When monoclinic WZrN2O2 (Cm, no. 8) is calculated with PBE, the mean distance from the N site to its first shell of neighbours is 2.082 Å.